Calculated properties

LDA on r2SCAN+rVV10 geometries predicts that a Wulff-shaped particle of brookite (Pbca) TiO2 (with water at a chemical potential of -1.5 eV from a free molecule's energy at 0 K, from bulk and surface energies alone) (remark: the same calculation in r2SCAN+rVV10 missed its lab check; probably wrong, as the bulk phases come out in the wrong order) has an equivalent sphere diameter above which it is more stable than the rutile (P42/mnm) phase (at that phase's density) of 3.6 nm.